Calculated properties

r2SCAN on HSE06 geometries gives the gold-fluorine pair (Au_Si–F_i) in diamond cubic elemental silicon in Fd-3m (charge +1, spin 1/2, about Cs symmetry, nucleus: Si with 4 Si at 2.34 to 2.35 Å, 3.72 Å from the atom with the most spin) (remark: the isotropic part lacks core polarization) a ²⁹Si Fermi contact term of -41.3 MHz and an anisotropic ²⁹Si hyperfine constant b (A∥ = a + 2b) of -6.83 MHz.
r2SCAN on HSE06 geometries gives the carbon-vacancy pair (CSi–VSi) in 4H-carborundum (4H polytype, charge -1, spin 3/2, on the hexagonal site of Si and the quasi-cubic site of Si, about Cs symmetry, nucleus: Si with 4 C at 1.87 to 1.92 Å, 1.88 Å from the atom with the most spin, mean of 2 alike) (remark: the isotropic part lacks core polarization) a ²⁹Si Fermi contact term of 12.3 MHz and an anisotropic ²⁹Si hyperfine constant b (A∥ = a + 2b) of 0.27 MHz.
PBEsol on HSE06 geometries gives an iridium substitutional on silicon (IrSi) in alpha-quartz silicon(IV) oxide (charge -3, spin 1, about C1 symmetry, nucleus: Si with 3 O at 1.66 to 1.68 Å and 1 Ir at 2.23 Å, 2.23 Å from the atom with the most spin) (remark: the ground state is unsure; the isotropic part lacks core polarization) a ²⁹Si Fermi contact term of 13.9 MHz and an anisotropic ²⁹Si hyperfine constant b (A∥ = a + 2b) of -1.02 MHz.
HSE06 hybrid DFT predicts that a silicon monovacancy (VSi) in β-trisilicon tetranitride in P63/m (charge -1, spin 1/2, about C1 symmetry, nucleus: Si with 4 N at 1.69 to 1.75 Å, 1.69 Å from the atom with the most spin) (remark: the isotropic part lacks core polarization) has a ²⁹Si Fermi contact term of 27.7 MHz and an anisotropic ²⁹Si hyperfine constant b (A∥ = a + 2b) of -1.57 MHz.